First-principles data

crystal & symmetry & method & formation energy [eV atom⁻¹] \\
\hline
potassium thallium copper chloride K2TlCuCl5 & P4/mmm, no. 123 & r2SCAN+rVV10 & -1.55 \\
Cs$_3$HoY$_2$S$_6$ & C2/m & r2SCAN+rVV10 & -2.18 \\